First-principles data

Calculations on a Ga vacancy with added 3 H near the interface of amorphous Al2O3 on amorphous InGaZnO4 (0.4 Å deep in a-InGaZnO4, measured from interface 1) with TASK (remark: one site in one model; includes a wider rearrangement of the stack; the same calculation in HSE06 missed its lab check) yield a (+4/0) charge transition level above the a-InGaZnO4 VBM of 0.39 eV.
Calculations on a near-interface O vacancy with incorporated NH in model 2 of the a-SiO2/a-InGaZnO4 stack (1.3 Å deep in a-InGaZnO4, measured from interface 2) with TASK (remark: one site in one model; the glass itself may hold the carrier; includes a wider rearrangement of the stack; an unsure charge correction; its depth differs with its charge; the same calculation in HSE06 missed its lab check) yield a (+3/+2) charge transition level above the a-InGaZnO4 VBM of 0.43 eV.
Calculations on defect complex of an oxygen vacancy and an added sulfur atom near the a-HfO2/a-InGaZnO4 heterointerface (0.8 Å deep in a-InGaZnO4, measured from interface 1) with r2SCAN (remark: one site in one model; the glass itself may hold the carrier; the passivant doesn't stay bonded at the defect; includes a wider rearrangement of the stack; the same calculation in HSE06 missed its lab check) yield a (+4/+2) charge transition level above the a-InGaZnO4 VBM of 1.42 eV.